{"compound": "rutile stannic oxide", "space_group": "P42/mnm, no. 136", "system": "Ru_Sn, charge +1, spin 3/2, about D2h symmetry, nucleus: O with 1 Ru at 1.98 Å and 2 Sn at 2.11 Å, 1.98 Å from the atom with the most spin, mean of 2 alike", "method": "r2SCAN on HSE06 geometries", "¹⁷O quadrupolar coupling constant CQ [MHz]": 6.14, "spin-up minus spin-down electron count in the atom's Voronoi cell [electrons]": 0.103}